r2SCAN with spin–orbit coupling run on Ag2SnTe2 [#6] finished: valence-band spin-splitting energy = 140 meV, spin-orbit-induced spin splitting in the conduction band = 210 meV